Computed values

TiN(111) terminated by a full NH layer at the next N lattice sites, reaction N-H* + AlMe3 → N-AlMe2* + CH4 (first ligand exchange), surface supercell of 0.93 nm²
functional: r2SCAN+rVV10
Bader atomic charge Q(N) of the reacting atom in the transition-state structure: -1.78 e
Bader atomic charge Q(H) of the reacting atom in the transition-state structure: 0.34 e
Bader atomic charge Q(Al) of the reacting atom in the transition-state structure: 2.42 e
Bader atomic charge Q(C) of the reacting atom in the transition-state structure: -0.53 e